DFT results

When the Gd-Ni-In compound Gd2Ni2In (space group P4/mbm, No. 127) is calculated with HSE06, the V/N is 20.4 Å^3/atom.
When InSb (space group Cmcm) (+2% biaxial strain in the (100) plane, other dimensions held) is calculated with LAK, the density of states N(E) averaged over approximately EF ± 0.4 eV is 0.378 states/eV per atom.
We ran PBEsol on Ba2AsH (space group P4/nmm) and found that its conduction-band effective mass is 0.22 m₀.
When Y2NbVO8 (yttrium niobium vanadium oxide) (space group I-4m2, No. 119) (+1% biaxial strain in the (110) plane, other dimensions held) is calculated with HSE06, the calculated VBM–CBM gap is 4.99 eV.